First-principles data

Task: estimate the r2SCAN+rVV10 result for a slab model of the orthorhombic Pca21 Hf0.5Zr0.5O2 (001) surface (free-standing, 6 cation layers) (polar axis along c, alternating Hf/Zr layers, substitution of 2 F for one O, 1 per face per 26 Å² cell, face polarity labels taken from the as-cut slab) (remark: not checked against measurements; the film left that phase as it relaxed, and what it became depends on the search).
Answer: excess stress per face along the cell's 5.04 Å edge (positive if tensile) -1.66 N/m, excess stress per face perpendicular to the cell's 5.04 Å edge (positive if tensile) 2.21 N/m and magnitude of the shear excess stress per face along the cell's 5.04 Å edge 1.08 N/m